Calculated properties

## Nb2VO6 [C2/m]
PBEsol+DMFT results
highest long-lived on-site d-electron moment in the paramagnetic (PM) phase: 2.951 Bohr magnetons
largest equal-time local magnetic moment of any d shell: 3.020 Bohr magnetons